Calculations on Na substituting for Mg in Mg3N2 [Ia-3] (1 in 24) with BEEF-vdW yield a cell spin magnetic moment of 1 μB and a highest spin moment of any atom of 0.235 μB.
Calculations on a Be-on-Ni substitution (BeNi) in Ni2SiO4 [Fd-3m] (12.5% Be) with PBEsol yield a cell spin magnetic moment of 14 μB and a highest spin moment of any atom of 1.573 μB.
With PBEsol, we obtain for a Ti-on-Sc substitution (TiSc) in KSc2F7 [Cmmm] (25% Ti) a cell spin magnetic moment of 1 μB and a highest spin moment of any atom of 0.791 μB.
Calculations on a Cl-on-S substitution (ClS) in ordered CuGa0.5Al0.5S2 [I-42m] (1 in 16) with r2SCAN+D4 (remark: doubtful) yield a cell spin magnetic moment of 0.111 μB and a highest spin moment of any atom of 0.031 μB.
Calculations on a neutral Fe-on-Sn antisite in TaMnFeSn [F-43m] (32-atom cell) with MS1 (remark: doubtful: the moment doesn't fit the electron count, so bands are partly filled on this k-mesh) yield a cell spin magnetic moment of 32.58 μB and a highest spin moment of any atom of 2.625 μB.
With r²SCAN, we obtain for Cl substituting for S in WMoSSe3 [Pmm2] (1 in 8) a cell spin magnetic moment of 1 μB and a highest spin moment of any atom of 0.445 μB.
Calculations on a neutral vacant Ba site (VBa) (10-fold site) in Ba2ZnS3 [Pnma] (48-atom cell) with GAM (remark: doubtful: the moment doesn't fit the electron count, so bands are partly filled on this k-mesh) yield a cell spin magnetic moment of 1.856 μB and a highest spin moment of any atom of 0.156 μB.
Calculations on P substituting for O (site 2 of 4) in CaAl2O4 [P21/m] (3.12% P) with GAM yield a cell spin magnetic moment of 1 μB and a highest spin moment of any atom of 0.328 μB.
With GAM, we obtain for a Zn-on-Cr substitution (ZnCr) in Cr2Si2O7 [C2/m] (1 in 6) (remark: not the ground state) a cell spin magnetic moment of 14 μB and a highest spin moment of any atom of 2.951 μB.
Calculations on a Sb-on-Se substitution (SbSe) (site 2 of 5) in ordered Ga0.5Al0.5Te0.375Se0.625 [P3m1] (1 in 20) with PBEsol+D3 (remark: doubtful: the moment doesn't fit the electron count, so bands are partly filled on this k-mesh) yield a cell spin magnetic moment of 0.878 μB and a highest spin moment of any atom of 0.244 μB.
Calculations on an Au-on-Ti substitution (AuTi) in ilmenite-type NiTiO3 (1 in 8) with PBEsol yield a cell spin magnetic moment of 15 μB and a highest spin moment of any atom of 1.478 μB.
Calculations on a Mg-on-Na substitution (MgNa) (site 1 of 2) in Na3TaS4 [I-42m] (1 in 15) with LDA (remark: doubtful) yield a cell spin magnetic moment of 0.492 μB and a highest spin moment of any atom of 0.079 μB.
With PBEsol, we obtain for a neutral vacant Br site (VBr) (site 2 of 2) in Cs2AsBr5 [I4mm] (32-atom cell) a cell spin magnetic moment of 1 μB and a highest spin moment of any atom of 0.500 μB.
With AM05, we obtain for a Mn-on-Si substitution (MnSi) in Mg2SiO4 [P-3m1] (1 in 6) a cell spin magnetic moment of 3 μB and a highest spin moment of any atom of 2.555 μB.
With sX-LDA, we obtain for a neutral Al-on-As antisite (AlAs) (site 2 of 6) in GaAl6As6Sb [Cm] (42-atom cell) a cell spin magnetic moment of 2 μB and a highest spin moment of any atom of 0.229 μB.
Calculations on a Mn-on-Cu substitution (MnCu) (site 1 of 3) in Co3AgCu3 [P6_3mc] (5.56% Mn) with r²SCAN (remark: doubtful: differences from other cells or methods may come from unequal k-meshes, smearings or other settings) yield a cell spin magnetic moment of 36.68 μB.